Computed values

Compound & Space group & Method & Rigidity modulus [GPa] & E [GPa] \\
\hline
BaPrAuS3 & Cmcm & r²SCAN+rVV10 & 27 & 69 \\